First-principles data

K2P2S6 [#71] / r²SCAN+rVV10 / calculated band gap 1.89 eV
GeNbTa6 [#24] / r2SCAN / net moment 0.00 μB per atom
SrNiZnSi [Cmcm] / r2SCAN / share of sunlight that a flat surface absorbs 36 % / plasmonic quality −ε1/ε2 at 633 nm 0.55 / reflectance at 633 nm 60 % / transmittance of daylight through a film 10 nm thick 44 % / contrast of the reflectance between polarisations at 633 nm 18 points / mean ε2 of the transitions between bands from 800 to 2500 nm 25.4
Li2CdOCl2 [Cmc21] / r2SCAN / least principal strain coefficient in a field along the polar axis -15.4 pC/N / largest coupling of a shear thickness vibration 17.5 % / largest transverse coefficient e31,f of a clamped film 0.72 C/m² / largest harvesting figure e31,f²/ε 7.9 GPa